Computed values

Q: What does r2SCAN+rVV10 give for Ba2Pt [R-3m]?
A: The cell volume per atom is 44 Å³/atom.

Q: What does r2SCAN meta-GGA give for La9Ru4In5 [I4/mmm]?
A: The crystal density is 7.46 g/cm³, the energy relative to competing phases is -3 meV atom⁻¹, the atomization energy per atom is 4.56 eV atom⁻¹ and the DOS(E_F) is 0.69 per eV per atom.

Q: What does VASP (PBEsol with hybrid band edges) give for 4H-SiC, doped with 10^19.2 cm⁻³ Al, grown at 1600 °C with anion share 1?
A: The log₁₀ of the hole density in cm⁻³ is 16.80, the acceptor ionization energy is 0.354 eV, the log10 of the compensating charge density in cm⁻³ is 15.95 and the dopant chemical potential relative to saturation is -0.162 eV.

Q: What does DFT (PBE) give for CsTe3Y2 [P63/mmc]?
A: The ΔH_f is -1.4 eV atom⁻¹.

Task: estimate the r2SCAN meta-GGA result for BaIrKSr [P3m1].
Answer: ΔH_f -0.1 eV atom⁻¹

Q: What does rev-vdW-DF2 give for Br2CaO2Pb2 [C2/m]?
A: The net magnetization is 0.0 μB/atom.

Task: estimate the r2SCAN meta-GGA result for Al4Ir3Rh [I4/mmm].
Answer: cell volume per atom 13 Å³/atom

Q: What does our DFT code (r2SCAN) give for GaAs–AlAs mixed crystal with 25% AlAs and Be impurities at a density of 10^18.55 cm⁻³ (growth conditions: 400 °C, anion share 0.5)?
A: The log₁₀ of the hole density in cm⁻³ is 18.54 and the dopant chemical potential relative to saturation is -0.275 eV.

Task: estimate the r2SCAN+rVV10 result for GaNaPd [P4/nmm].
Answer: ΔH_f -0.4 eV atom⁻¹

Q: What does r2SCAN meta-GGA give for Co2Gd3P5 [I4/mmm]?
A: The crystal density is 6.72 g/cm³, the energy relative to competing phases is 117 meV atom⁻¹, the atomization energy per atom is 5.00 eV atom⁻¹ and the DOS(E_F) is 0.29 per eV per atom.

Task: estimate the r2SCAN meta-GGA result for B4Co4La [P42/n].
Answer: cell volume per atom 11 Å³/atom

Q: What does r2SCAN meta-GGA give for Al8As9Zn [Imm2]?
A: The ΔH_f is -0.5 eV atom⁻¹.

Q: What does r2SCAN+rVV10 give for the (001) face of PS4Sc [C2/m]?
A: The surface energy γ is 0.1 J/m2.

Task: estimate the DFT code (LDA, charged gate) result for CH3|Si6|H at −3% strain with 11×10¹² electrons per cm².
Answer: ΔE_g (Stark) -52 meV, V_g 2.28 V and capacitance-equivalent oxide thickness 1.72 nm

Q: What does VASP (PBE) give for Ga4AsP3 (thickness 0.92 um, dopant conc. 1E+15 cm-3)?
A: The V_(BR) is 36.8 V and the field at which the hole impact ionization coefficient reaches 10⁴ cm⁻¹ is 0.373 MV/cm.

Q: What does r2SCAN+rVV10 give for the (100) face of GeSSeSn [P21/m]?
A: The ionization potential (IP) is 5.0 eV.